Relaxed structures from a DFT study of P on O's site in Ga2O3 (C2/m); at a 3-fold site of O

They can include metastable forms, forms that only their symmetry keeps from distorting, and reference structures, such as a clean host or a free molecule. Many lattices were held, and may come from another functional. Learned potentials proposed many of the starting structures, and made any amorphous part.

A supercell with the defect (32 Ga, 47 O and 1 P atoms, charge -1), relaxed in r2SCAN:
80
Lattice="-7.5171 -1.5199 5.6388 -6.1283 7.5996 -0.0022 -4.7395 -7.5996 -5.6432" pbc="T T T"
O -8.814 -3.046 -5.298
Ga -6.889 -6.077 -4.623
Ga -6.911 -3.052 -4.598
O -4.988 -6.043 -4.269
O -11.168 -1.505 -4.258
Ga -10.162 -3.028 -4.011
Ga -10.153 0.019 -3.996
O -7.305 -7.572 -3.453
O -7.284 -4.571 -3.476
O -7.301 -1.552 -3.433
O -9.663 -6.105 -2.268
O -9.655 -3.034 -2.268
O -9.689 0.009 -2.217
O -3.705 -1.471 -2.124
O -9.848 3.002 -2.128
Ga -6.805 -4.557 -1.714
Ga -6.804 -1.498 -1.673
Ga -12.984 0.005 -1.685
Ga -6.86 1.552 -1.677
Ga -12.927 -3.045 -1.631
Ga -6.806 4.56 -1.474
O -11.939 -4.574 -1.423
O -11.973 -1.496 -1.424
O -11.996 1.504 -1.357
O -5.856 -3.03 -1.336
O -5.865 0.042 -1.342
O -5.805 3.021 -1.299
Ga -10.08 -7.617 -1.08
Ga -10.023 -4.57 -1.116
Ga -10.063 -1.516 -1.109
Ga -3.953 -3.033 -0.997
Ga -3.954 0.035 -1.008
Ga -10.096 1.5 -1.011
O -8.162 -4.565 -0.465
O -8.156 -1.489 -0.378
O -14.286 -0.036 -0.36
O -2.033 -0.004 -0.354
O -8.183 1.552 -0.351
O -14.274 -3.056 -0.346
O -8.197 4.57 -0.214
O -10.294 -6.171 0.187
O -10.293 -2.961 0.177
O -16.328 -1.549 0.349
O -10.228 0.018 0.337
O -4.07 1.529 0.349
O -4.108 -1.498 0.399
O -10.253 3.051 0.4
Ga -8.329 -2.963 0.953
Ga -8.338 0.047 1.025
Ga -14.442 1.433 0.969
Ga -14.423 -1.573 1.052
Ga -8.373 3.067 1.1
Ga -8.354 6.084 1.093
O -12.538 -4.562 1.356
O -6.436 -3.023 1.396
O -12.507 -1.576 1.379
O -6.432 0.016 1.371
O -12.544 1.487 1.388
O -6.44 3.055 1.379
Ga -5.426 1.537 1.624
Ga -11.449 -6.029 1.671
Ga -11.438 -3.101 1.672
Ga -5.444 -1.505 1.681
Ga -11.543 -0.039 1.664
Ga -11.597 3.037 1.679
O -8.733 -1.44 2.169
O -14.821 -0.091 2.191
O -8.713 1.538 2.211
P -9.256 -4.565 2.258
O -8.732 4.576 2.27
O -11.07 0.004 3.435
O -11.09 3.047 3.441
O -11.06 6.075 3.437
Ga -8.257 -1.554 3.934
Ga -8.191 1.501 3.971
O -7.241 -0.046 4.209
O -13.326 4.583 4.328
Ga -11.414 1.52 4.587
Ga -11.422 4.563 4.608
O -9.531 1.518 5.266

A supercell with the defect (32 Ga, 47 O and 1 P atoms, charge -1), relaxed in HSE06:
80
Lattice="-7.5171 -1.5199 5.6388 -6.1283 7.5996 -0.0022 -4.7395 -7.5996 -5.6432" pbc="T T T"
O -8.814 -3.046 -5.289
Ga -6.887 -6.079 -4.622
Ga -6.908 -3.054 -4.596
O -4.984 -6.047 -4.27
O -11.164 -1.506 -4.262
Ga -10.166 -3.028 -4.013
Ga -10.158 0.016 -3.997
O -7.283 -7.574 -3.451
O -7.261 -4.572 -3.475
O -7.278 -1.555 -3.429
O -9.689 -6.102 -2.272
O -9.681 -3.033 -2.27
O -9.712 0.003 -2.216
O -3.713 -1.474 -2.126
O -9.853 3 -2.131
Ga -6.802 -4.558 -1.712
Ga -6.798 -1.502 -1.669
Ga -12.978 0.007 -1.683
Ga -6.852 1.548 -1.674
Ga -12.925 -3.043 -1.626
Ga -6.807 4.559 -1.471
O -11.946 -4.571 -1.414
O -11.982 -1.495 -1.418
O -11.998 1.505 -1.357
O -5.857 -3.034 -1.337
O -5.867 0.037 -1.341
O -5.812 3.022 -1.299
Ga -10.087 -7.612 -1.081
Ga -10.025 -4.569 -1.118
Ga -10.07 -1.519 -1.107
Ga -3.951 -3.036 -1.004
Ga -3.954 0.033 -1.013
Ga -10.094 1.499 -1.015
O -8.167 -4.564 -0.48
O -14.277 -3.055 -0.351
O -8.155 -1.493 -0.384
O -14.287 -0.031 -0.369
O -2.036 0 -0.364
O -8.182 1.547 -0.359
O -8.198 4.57 -0.216
O -10.295 -6.176 0.194
O -10.293 -2.955 0.183
O -10.225 0.024 0.346
O -16.327 -1.552 0.36
O -4.105 -1.499 0.407
O -4.071 1.527 0.354
O -10.248 3.051 0.409
Ga -8.323 -2.955 0.952
Ga -8.334 0.051 1.029
Ga -14.437 1.425 0.968
Ga -14.421 -1.577 1.057
Ga -8.371 3.07 1.104
Ga -8.353 6.082 1.095
O -12.533 -4.563 1.355
O -6.428 -3.022 1.391
O -12.501 -1.574 1.377
O -6.425 0.016 1.366
O -12.538 1.49 1.382
O -6.434 3.056 1.373
Ga -5.431 1.537 1.62
Ga -11.455 -6.032 1.669
Ga -11.443 -3.101 1.671
Ga -5.446 -1.505 1.678
Ga -11.548 -0.037 1.66
Ga -11.6 3.038 1.677
O -8.708 -1.436 2.172
O -14.796 -0.095 2.195
O -8.688 1.542 2.214
P -9.253 -4.565 2.25
O -8.711 4.577 2.274
O -11.093 0.005 3.432
O -11.113 3.049 3.441
O -11.087 6.078 3.438
Ga -8.251 -1.551 3.937
Ga -8.188 1.504 3.976
O -7.25 -0.042 4.215
O -13.335 4.581 4.331
Ga -11.419 1.52 4.584
Ga -11.429 4.565 4.61
O -9.536 1.518 5.258

A supercell with the defect (32 Ga, 47 O and 1 P atoms, charge -1), relaxed in PBEsol:
80
Lattice="-7.5171 -1.5199 5.6388 -6.1283 7.5996 -0.0022 -4.7395 -7.5996 -5.6432" pbc="T T T"
O -8.816 -3.046 -5.3
Ga -6.887 -6.078 -4.621
Ga -6.912 -3.052 -4.595
O -4.986 -6.045 -4.266
O -11.166 -1.505 -4.257
Ga -10.162 -3.028 -4.01
Ga -10.152 0.017 -3.995
O -7.313 -7.572 -3.453
O -7.291 -4.572 -3.477
O -7.308 -1.552 -3.432
O -9.656 -6.104 -2.267
O -9.649 -3.034 -2.268
O -9.683 0.007 -2.216
O -3.689 -1.473 -2.126
O -9.835 3.002 -2.129
Ga -6.806 -4.557 -1.716
Ga -6.803 -1.5 -1.674
Ga -12.984 0.006 -1.685
Ga -6.859 1.551 -1.678
Ga -12.928 -3.044 -1.631
Ga -6.808 4.559 -1.476
O -11.942 -4.574 -1.422
O -11.977 -1.496 -1.423
O -11.996 1.505 -1.359
O -5.855 -3.032 -1.34
O -5.865 0.04 -1.346
O -5.807 3.022 -1.303
Ga -10.083 -7.616 -1.082
Ga -10.023 -4.569 -1.117
Ga -10.065 -1.516 -1.111
Ga -3.95 -3.034 -1.001
Ga -3.953 0.034 -1.011
Ga -10.094 1.499 -1.014
O -8.16 -4.564 -0.463
O -8.154 -1.491 -0.376
O -14.286 -0.034 -0.358
O -2.032 -0.004 -0.352
O -14.275 -3.054 -0.344
O -8.18 1.551 -0.349
O -8.195 4.57 -0.21
O -10.297 -6.168 0.186
O -10.295 -2.962 0.175
O -16.329 -1.547 0.349
O -10.228 0.018 0.336
O -4.071 1.529 0.347
O -4.108 -1.5 0.396
O -10.252 3.05 0.398
Ga -8.327 -2.964 0.955
Ga -8.335 0.047 1.029
Ga -14.44 1.435 0.971
Ga -14.423 -1.572 1.057
Ga -8.372 3.066 1.105
Ga -8.353 6.083 1.097
O -12.54 -4.562 1.357
O -6.433 -3.024 1.399
O -12.505 -1.573 1.382
O -6.428 0.016 1.372
O -12.542 1.49 1.392
O -6.436 3.054 1.379
Ga -5.425 1.536 1.626
Ga -11.453 -6.029 1.669
Ga -11.443 -3.1 1.67
Ga -5.442 -1.506 1.682
Ga -11.542 -0.037 1.665
Ga -11.595 3.037 1.681
O -8.741 -1.441 2.169
O -14.828 -0.088 2.192
O -8.719 1.538 2.212
P -9.275 -4.565 2.256
O -8.739 4.576 2.271
O -11.062 0.003 3.435
O -11.082 3.048 3.441
O -11.054 6.077 3.438
Ga -8.259 -1.555 3.931
Ga -8.191 1.501 3.97
O -7.245 -0.046 4.208
O -13.33 4.581 4.324
Ga -11.414 1.52 4.582
Ga -11.425 4.564 4.606
O -9.531 1.517 5.267

A supercell with the defect (32 Ga, 47 O and 1 P atoms, charge -1), relaxed in RPBE:
80
Lattice="-7.5171 -1.5199 5.6388 -6.1283 7.5996 -0.0022 -4.7395 -7.5996 -5.6432" pbc="T T T"
O -8.825 -3.046 -5.312
Ga -6.893 -6.077 -4.612
Ga -6.922 -3.05 -4.587
O -4.992 -6.041 -4.254
O -11.17 -1.503 -4.246
Ga -10.157 -3.028 -4.007
Ga -10.145 0.022 -3.993
O -7.338 -4.571 -3.469
O -7.358 -7.571 -3.448
O -7.356 -1.548 -3.427
O -9.605 -6.107 -2.271
O -9.597 -3.036 -2.274
O -9.634 0.009 -2.222
O -3.654 -1.464 -2.128
O -9.798 2.996 -2.13
Ga -6.807 -4.554 -1.719
Ga -6.809 -1.496 -1.678
Ga -12.993 0.005 -1.688
Ga -6.874 1.556 -1.684
Ga -12.93 -3.046 -1.635
Ga -6.805 4.559 -1.488
O -11.933 -4.577 -1.443
O -11.968 -1.495 -1.442
O -5.863 0.047 -1.358
O -11.992 1.504 -1.367
O -5.848 -3.027 -1.347
O -5.799 3.021 -1.319
Ga -10.073 -7.621 -1.09
Ga -10.013 -4.571 -1.123
Ga -10.053 -1.515 -1.122
Ga -3.938 -3.032 -1.007
Ga -3.95 0.039 -1.012
Ga -10.089 1.497 -1.016
O -8.144 -4.565 -0.443
O -8.145 -1.49 -0.364
O -14.263 -3.054 -0.335
O -14.276 -0.035 -0.344
O -2.022 -0.006 -0.339
O -8.173 1.554 -0.334
O -8.185 4.57 -0.209
O -10.306 -6.164 0.173
O -10.306 -2.968 0.162
O -16.338 -1.545 0.334
O -10.24 0.011 0.324
O -4.079 1.533 0.34
O -4.119 -1.499 0.386
O -10.264 3.05 0.389
Ga -8.336 -2.975 0.963
Ga -8.345 0.042 1.036
Ga -14.448 1.446 0.98
Ga -14.432 -1.566 1.063
Ga -8.382 3.063 1.113
Ga -8.359 6.084 1.103
O -12.55 -4.561 1.371
O -6.444 -3.024 1.418
O -12.515 -1.573 1.394
O -6.437 0.015 1.386
O -12.55 1.486 1.411
O -6.444 3.054 1.391
Ga -5.42 1.537 1.632
Ga -11.443 -6.026 1.671
Ga -11.435 -3.099 1.67
Ga -5.438 -1.508 1.686
Ga -11.536 -0.04 1.671
Ga -11.594 3.036 1.684
O -8.799 -1.447 2.172
O -14.888 -0.083 2.196
O -8.768 1.533 2.22
P -9.293 -4.564 2.26
O -8.782 4.575 2.275
O -11.014 0.003 3.432
O -11.033 3.047 3.433
O -11.001 6.076 3.429
Ga -8.272 -1.56 3.924
Ga -8.194 1.496 3.968
O -7.237 -0.055 4.19
O -13.32 4.582 4.306
Ga -11.403 1.521 4.574
Ga -11.412 4.564 4.595
O -9.519 1.518 5.279
